Simulation summary

| crystal | space group | case | functional | result |
|---|---|---|---|---|
| BaCuBi | P-6m2 | - | r2SCAN+rVV10 | electrons per atom (filled shells, Bi 6p) 4.6; band centre from the Fermi level (filled shells, Bi 6p) -2.57 eV |
| triclinic MgNiCo5O12 | P1, triclinic | - | r2SCAN+U+rVV10 | largest spin moment within a sphere 1.03 μB |
| Lu2CrH6 | Fm-3m | - | HSE06 | theoretical least direct gap 1.66 eV; theoretical band gap with spin-orbit coupling 1.53 eV |
| orthorhombic K2CuMnSe4 | Fddd, orthorhombic | - | r2SCAN+rVV10 | states at the Fermi level per eV per atom of its element (Cu 3d) 0.082; states at the Fermi level per eV per atom of its element (Mn 3d) 0.094; states at the Fermi level per eV per atom of its element (Se 4p) 0.078 |
| NaLi3Pa2Se6 | C2/m | - | r²SCAN | electron mass (along c) 2.7 m_e; electron mass (along b) 4.9 m_e; electron mass (normal to the bc plane) 32 m_e |
| BaCaZn3 | Cmcm | - | r²SCAN | volume 27.6 Å³/atom |
| monoclinic Ag2Zn4Ga | C2/m, monoclinic | - | r²SCAN | bulk modulus 89 GPa |
| KFeNp2S4 | Cmcm | - | r²SCAN | sizes of spin moments (with spin-orbit coupling, Fe) 2.89 μB; sizes of spin moments (with spin-orbit coupling, Np) 3.45 μB |
| orthorhombic CuAuGa2 | Imm2, orthorhombic | - | r²SCAN | wavelength (dip in reflectance) 670 nm; reflectance (dip in reflectance) 65 % |
| tetragonal Li2YNpF8 | I-4, tetragonal | - | r2SCAN shifted to the HSE06 gap | refractive index at long wavelengths 1.52; electronic permittivity 2.30; refractive index at 589 nm 1.53; birefringence at long wavelengths 0.022; birefringence at 589 nm 0.024; Abbe number 74 |
| tetragonal La4Mg | I4/m, tetragonal | - | r²SCAN | volume 34.2 Å³/atom |
| monoclinic Ba8PdGa2 | C2/m, monoclinic | - | r²SCAN | net moment 0.00 μB/atom |
| orthorhombic LaCoS3 | Pnma, orthorhombic | - | r²SCAN | electron density of states mass 3.5 m_e; effective density of conduction states at 300 K 1.7e+20 per cm³; distance to the next conduction band 0.00 eV; hole mass 0.58 m_e; hole density of states mass 0.66 m_e; effective density of valence states at 300 K 1.3e+19 per cm³ |
| Sr2Fe2(PO4)3F2 | P-1 | - | r2SCAN+U | bulk over shear modulus 1.83; longitudinal sound speed 5.67 km/s; transverse sound speed 3.19 km/s; mean sound speed 3.55 km/s; Debye temperature 451 K; minimum lattice thermal conductivity 1.2 W/(m K) |
| Ni2HfSb | P63/mmc | - | r²SCAN | states at the Fermi level per eV per atom of its element (Ni 3d) 0.71; states at the Fermi level per eV per atom of its element (Hf 5d) 0.72; states at the Fermi level per eV per atom of its element (Sb 5s) 0.019; states at the Fermi level per eV per atom of its element (Sb 5p) 0.35 |
| rhombohedral Ag6MnF12 | R-3, rhombohedral | - | r2SCAN+U | electrons per atom (filled shells, Ag 4d) 9.7; band centre from the Fermi level (filled shells, Ag 4d) -1.77 eV; electrons per atom (filled shells, Mn 3d) 4.6; band centre from the Fermi level (filled shells, Mn 3d) -5.60 eV; electrons per atom (filled shells, F 2p) 5.6; band centre from the Fermi level (filled shells, F 2p) -4.42 eV |
| monoclinic Ca3NpPu2N6 | C2/m, monoclinic | - | r²SCAN | states at Fermi level with spin-orbit coupling 0.50 per eV per atom |
| SrYRh4 | F-43m | - | r²SCAN | volume 18.2 Å³/atom |
| hexagonal Ta2Mn3Ru | P63/mmc, hexagonal | 99Ru nuclear gamma resonance (NGR) spectrum | r²SCAN | isomer shift against Ru metal (Ru) 0.22 mm/s; quadrupole coupling (Ru) -0.11 mm/s; field gradient Vzz (Ru) -1.44 ×10²¹ V/m²; field gradient's asymmetry (Ru) 0.17 |
| cubic AgBi5Te8 | F-43m, cubic | - | r2SCAN+rVV10 | mean Bader basin volume (Ag) 27.1 Å³; mean Bader basin volume (Bi) 28.4 Å³; mean Bader basin volume (Te) 44.5 Å³ |
| monoclinic Ra2LaMoO6 | C2/m, monoclinic | - | r2SCAN+U | field gradient Vzz (Ra) 7.40 ×10²¹ V/m²; field gradient's asymmetry (Ra) 0.44; field gradient Vzz (La) 5.80 ×10²¹ V/m²; field gradient's asymmetry (La) 0.04; quadrupole coupling size (La) 28.9 MHz; highest NQR line (La) 6.19 MHz |
| rhombohedral EuNpO4 | R-3m, rhombohedral | - | r2SCAN+U | energy of formation -3.36 eV/atom |
| orthorhombic YAgTeSe | Cmm2, orthorhombic | - | r2SCAN+rVV10 shifted to the HSE06 gap | refractive index at 589 nm (along a) 3.40; refractive index at 589 nm (along b) 3.50; refractive index at 589 nm (along c) 3.58 |
| monoclinic Cs4As2S5 | Cm, monoclinic | - | r2SCAN+rVV10 shifted to the HSE06 gap | onset of direct absorption at 1 per μm 3.13 eV; theoretical onset above band gap 0.12 eV; onset of direct absorption at 10 per μm 3.36 eV; direct absorption at 589 nm 0.00 per μm; efficiency of an ideal solar cell 0.5 μm thick by direct absorption 3.1 % |